According to DFT-PBEsol, a (100)-oriented film of FeGe2 (≈9 Å thick, Ge → Sn substitution at the outermost Ge sites) has a density of electronic states g(E) within roughly 0.2 eV on either side of the Fermi level of 0.769 states/eV per atom, a spin polarisation in the vicinity of the Fermi level of -24.75 % and a largest atomic spin magnetic moment of 1.420 μ_B.